First-principles data

Compound, System, Theory, Remark, "O 1s chemical shift in binding energy, referenced to the average of all O sites in the defect-free film [eV]"
amorphous InGaZnO4 of low density (5.53 g/cm³), "O atom (neighbours Ga at 1.81 Å (which has 4 O), Zn at 1.88 Å (4 O), Zn at 1.95 Å (4 O)), defect-free, quenched sample 6", LAK ΔSCF on r2SCAN geometries, not checked against measurements; a learned potential made the glass, -0.39